PdNiCu4, (110) film, about 9 Å thick, with Ag for the outermost Cu by GGA-PBEsol => workfunction 4.81 eV
ordered In0.25Ga0.75Se0.75S0.25 (Pm, monoclinic) by r2SCAN+D3(BJ) => conduction-band effective mass 0.16 m₀
RbNaZnS2 (C2/c, monoclinic) by HSE => calculated largest Eg near the Fermi energy 3.463 eV, calculated energy separation between the highest filled and lowest empty states 3.463 eV
ordered Y3Ta0.5Nb0.5O7 (C2/m, monoclinic), point defect V_{O}⁰ (site 4 of 5), 44-atom cell by GGA-PBEsol (remark: doubtful: two programs disagree under PBEsol) => total spin moment per cell 2 μB
Au6ZnGa (C2/m, monoclinic), point defect V_{Au}⁰ (next to 12 Au), 32-atom cell by HSE (remark: doubtful) => DOS within ~0.4 eV of EF 0.216 states/eV per atom
CaMg3Nb2N6 (P1) by TPSS => heat of formation -1.08 eV atom⁻¹
IrCu3 (P6_3/mmc, hexagonal) by GGA-PBEsol => heat of formation 0.17 eV atom⁻¹
ordered In0.25Ga0.75P0.25As0.75 (R3m, rhombohedral), point defect Cd_{In}, 1 in 4 by r2SCAN+rVV10 => energy of substitution 0.72 eV